Simulation summary

- AlN(0001) with three NH₂ and one NH₃ per four outermost Al atoms, one on each, surface N atom (bonded to 3 H and Al; donating an H bond to F, donating 3 H bonds to N; level with the adsorbate-free surface's top heavy atom) beside reacted XeF2 (split into Xe (with no bond to the surface), F (with no bond to the surface) and F (on Al)), adsorbed at an areal density of 1.00/nm²: r2SCAN ΔSCF on r2SCAN+rVV10 geometries (remark: its lab check passed, but had no case like this; the slab has an unscreened polarization field; other products may be lower) final-state relaxation term in BE(N 1s) − BE(substrate N 1s) 1.16 eV